DFT results

compound; case; functional; remark; free-surface segregation energy from a substitutional site in bulk Mo (negative if bound) (solute left where the cleavage finds it) [eV]
Sn impurity at the bcc-Mo Σ11(332)[1-10] STGB; solute coverage of one atom per 0.93 nm²; r²SCAN; not checked against measurements; -2.07